According to detailed balance with unit sticking on RPBE//rev-vdW-DF2, Al(CH₃)Cl₂ on Co(0001) (remark: the same calculation in rev-vdW-DF2 missed its lab check on binding energies; a bond is so stretched that an adsorbate may be little more than its pieces; some starts fell apart, so it may be short-lived) has a base-10 logarithm of the desorption rate constant in s⁻¹ at 200 °C of 11.9, a base-10 logarithm of the desorption rate constant in s⁻¹ at 300 °C of 12.6 and a base-10 logarithm of the desorption rate constant in s⁻¹ at 400 °C of 13.1.
At the r²SCAN level, Ru incorporated on the Ga sublattice in AlGa₃P₄ (#215) (alloy with ordered site occupancies) (remark: this charge state isn't settled) shows a nearest-neighbour Ru–P distance, charge state -1 of 2.31 Å and a displacement of Ru from the lattice site in charge state -1 of 0.01 Å.
According to HSE06, Mg incorporated on the Al sublattice paired with Ga incorporated on the Al sublattice in α-Al₂O₃ (#167) (charge +1, spin 1, about C1 symmetry, nucleus: Ga with 6 O at 1.90 to 2.06 Å, part of the defect, 4.86 Å from the atom with the most spin) (remark: the isotropic part lacks core polarization) has a gallium-69 contact hyperfine constant of -7.28 MHz and a ⁶⁹Ga anisotropic hyperfine parameter b (A∥ = a + 2b) of 0.54 MHz.
At the harmonic transition-state theory on rev-vdW-DF2 level, the reaction Ni(EtCp)2* → Ni(cyclo[C(CHCH3)CHCHCHCH])(EtCp)* + H* on Ni/Si-terminated NiSi(111) precovered with 5.2 Cl per nm² (in-plane cell area 1.54 nm²) (remark: this method missed its lab check on clean surfaces' barriers; the layer rearranges into a higher form than its reference, and a lower one may exist; the search may have missed a lower arrangement of the layer; any barrier to entering the layer is left out; may be too fast, as any rise to the separated fragments isn't counted) shows a log10(reaction probability per collision from the gas) at 300 °C, site blocking by the layer ignored of -1.7.
According to r²SCAN+rVV10, wurtzite AlN with Be on 4.17% of the cation sites and Ti on 4.17% of the cation sites (stress-free, one quasi-random Al44Be2Ti2N48 cell, lowest unconstrained path found for polarization reversal in 48 formula units) has a cell volume per cation at the saddle point of 21.05 Å³, a c/a ratio at the saddle point of 1.610 and a calculated E_g (at the transition state) of 2.94 eV.
According to optB88-vdW//rev-vdW-DF2, the reaction dmap* + CH3CH2OH* → Hdmap* + CH3CH2O* on Cu(111) (Hdmap: 1-dimethylamino-2-propanol, dmap: 1-dimethylamino-2-propoxide) (remark: the same calculation in rev-vdW-DF2 missed its lab check) has a reaction barrier referenced to the separately adsorbed reactants of 0.19 eV.
At the transition-state theory on RPBE with r²SCAN+rVV10's prefactor level, a single Al adatom on Al(111) with Au in a quarter of its top layer (remark: not checked against measurements; the added element's arrangement is assumed) shows a hop frequency per pathway in the easiest direction at 25 °C of 3.9e+09 s⁻¹, a hop frequency per pathway in the easiest direction at 100 °C of 1.6e+10 s⁻¹, a hop frequency per pathway in the easiest direction at 250 °C of 8.4e+10 s⁻¹ and a hop frequency per pathway in the easiest direction at 400 °C of 2.1e+11 s⁻¹.
At the LDA level, tetragonal (P42/nmc) ZrO₂:In with In at a cation-site fraction of 6.25% and compensating V_O at an O-site fraction of 1.56% (epitaxial constraint: polar phase (001), biaxial strain 0%, orientation of lowest energy for this phase, 1 SQS, Zr₃₀In₂O₆₃) (remark: not checked against measurements) shows a calculated E_g (counting any defect levels) of 3.57 eV.
At the HSE06 level, a N monovacancy paired with Be incorporated on the Ga sublattice in wurtzite GaN (#186) (most stable geometry for each charge state) (remark: not checked against measurements) shows a P_min (q = 0), lowest principal value of the elastic dipole tensor P_ij (P > 0 for expansion) of -14.3 eV, an intermediate eigenvalue of the elastic dipole tensor in charge state 0 (positive for lattice expansion) of -14.3 eV and a maximum eigenvalue of the elastic dipole tensor P_ij for q = 0 (positive = expansive) of -2.1 eV.
At the HSE06 level, Ta incorporated on the Zr sublattice paired with Cl incorporated on the O sublattice in monoclinic ZrO₂ (charge -1, spin 1/2, on the O site with 3 Zr at a mean 2.09 Å, about C1 symmetry, nucleus: Ta with 6 O at 2.09 to 2.32 Å and 1 Cl at 2.39 Å, part of the defect and with the most spin) (remark: transition-metal guests' couplings missed their lab check; this charge is never the stable one; much of the isotropic part may be the PAW potential's error; the PAW potential made test molecules' isotropic parts too large; the orbital term is left out, and may be large; the isotropic part lacks core polarization; in a test radical the isotropic part was over 25% off the all-electron value) shows an isotropic hyperfine coupling constant of ¹⁸¹Ta of -467 MHz.
At the DD-r²SCAN level, an O interstitial paired with the H interstitial in monoclinic Ga₂O₃ (net magnetization 0 μB (q = +1), 1 μB (q = 0)) (remark: a lower electronic state was found; one charge is never the lowest (negative U); one vibration describes it poorly; such values missed their lab check) shows a HR factor, q = +1, starting at the q = 0 geometry of 75, a ħω_eff, charge state q = +1, along the +1/0 configuration coordinate of 45 meV and a ħω_eff, charge state q = 0, along the +1/0 configuration coordinate of 44 meV.
At the HSE06 level, P incorporated on the O sublattice in wurtzite ZnO (μ_tot(q = +3) = 0 μB, μ_tot(q = +2) = 1 μB, q = +3 in a metastable atomic configuration) (remark: the same atoms are lower as another defect; it has rearranged away from the named sites; one charge is never the lowest (negative U)) shows a configuration-coordinate difference ΔQ between the q = +3 and q = +2 equilibrium geometries of 17.58 amu^½ Å and a maximum ionic displacement between the +3 and +2 charge states of 1.76 Å.